Simulation summary

| crystal | symmetry | theory | G [GPa] | Young's modulus of elasticity [GPa] |
|---|---|---|---|---|
| Sb3AsO6 | Pc | r²SCAN+rVV10 | 15 | 37 |
| NaBa4Be2Zr2B6O18ICl2 | P42nm | DFT-r2SCAN | 27 | 69 |
| ScZr3MoTc7 | Cm | DFT-r2SCAN | 37 | 105 |
| Ti2Ag5B2 | P-3m1 | DFT-r2SCAN | 56 | 146 |
| Rh7Ag2In8 | I4/mmm | DFT-PBEsol | 48 | 130 |
| NaCaTi2W2Co4GeAs5 | Pm | DFT-r2SCAN | 59 | 149 |
| Mn3Fe4Co8Ga | Pm-3m | DFT-r2SCAN | 120 | 299 |
| LaTiN2 | Pnma | DFT-PBEsol | 101 | 254 |
| Cs2SrGeO4 | P21/c | DFT-r2SCAN | 20 | 52 |
| MnNiAs | F-43m | DFT-r2SCAN | 50 | 132 |
| TiRuO4 | P21/c | DFT-r2SCAN | 103 | 270 |
| LiCu2VS4 | P-42m | DFT-r2SCAN | 15 | 39 |
| SrYTi2O6 | Pc | r²SCAN+U | 86 | 222 |
| BeB2O4 | I-4 | DFT-r2SCAN | 172 | 412 |
| CuTaO3 | C2/m | r²SCAN+U | 31 | 80 |
| Cd2GeSiAs4 | I-4 | r²SCAN+rVV10 | 32 | 84 |
| ScSbO3 | Pnma | DFT-r2SCAN | 71 | 182 |
| BaScGe2 | Cmcm | DFT-PBEsol | 20 | 52 |
| BaPr3Cu4 | P-6m2 | r²SCAN+rVV10 | 14 | 36 |
| Sc2ReRu | Fm-3m | DFT-r2SCAN | 35 | 96 |
| MgBe4Te4S | R3m | r²SCAN+rVV10 | 35 | 87 |
| GaAlSe3 | Cm | r²SCAN+rVV10 | 23 | 57 |
| MgVN2 | P2/c | DFT-r2SCAN | 151.1 | 360 |
| CoNi2 | I4/mmm | DFT-r2SCAN | 102 | 266 |